When the (010) face of Zn$_{4}$S$_{3}$Se in #8 (t$_{film}$ = 7.7 Å) is calculated with LDA (remark: doubtful: it includes the strain energy of another functional's geometry), the surface energy per unit area is 0.5 J m⁻². When HfCoNiSi2 in I-4m2 is calculated with RPBE (remark: doubtful: it includes the strain energy of another functional's geometry), the ΔE$_{f}$ is -0.7 eV atom⁻¹. We ran r²SCAN+rVV10 on the (010) face of AlGa$_{4}$As$_{4}$Sb in #8 (t$_{film}$ = 4.1 Å) and found that its computed E$_{gap}$ is 1.8 eV. When a sheet of Al4PN3 is calculated with revTPSS, the ionization potential is 4.9 eV.